According to r2SCAN meta-GGA, tetragonal KBa3Sn2TaO10 (space group #107) has a net magnetic moment μ of 0.00 μB/atom.
According to r2SCAN meta-GGA, cubic YRh2In (space group #225) has a net magnetic moment μ of 0.00 μB/atom.
At the r2SCAN meta-GGA level, trigonal LaInTi2Sb2O12 (space group #149) shows a net magnetic moment μ of 0.00 μB/atom.
At the r²SCAN+D4 level, Al4HfS8 (space group P2/m) shows a net magnetic moment μ of 0.00 μB/atom.
At the r2SCAN meta-GGA level, monoclinic KHf20HTe8 (space group #6) shows a net magnetic moment μ of 0.00 μB/atom.
At the r2SCAN meta-GGA level, orthorhombic CaLaSi2 (space group #38) shows a net magnetic moment μ of 0.00 μB/atom.
According to r2SCAN meta-GGA, tetragonal CsAg2S2 (space group #139) has a net magnetic moment μ of 0.00 μB/atom.
According to r2SCAN meta-GGA, ScTi2W4C7 (space group R-3m) has a net magnetic moment μ of 0.00 μB/atom.
At the r²SCAN+U level, monoclinic MnIn(PO4)2 (space group #12) shows a net magnetic moment μ of 0.00 μB/atom.
At the r²SCAN+rVV10 level, orthorhombic Ta3SiTe6 (space group #62) shows a net magnetic moment μ of 0.00 μB/atom.
According to r²SCAN+rVV10, orthorhombic Ba5NiBi2 (space group #58) has a net magnetic moment μ of 0.00 μB/atom.
According to r2SCAN meta-GGA, monoclinic Y2Cu5Be2Al3 (space group #10) has a net magnetic moment μ of 0.00 μB/atom.